Computed values

Al-site Ru in the Σ5 (210)/[001] symmetric tilt GB of RuAl with the CsCl structure, boundary loaded with 0.84 solute atoms per nm²
functional: DFT (r2SCAN)
remark: the functionals differ on the solute's moment
Ru solute magnetic moment: 0.78 μB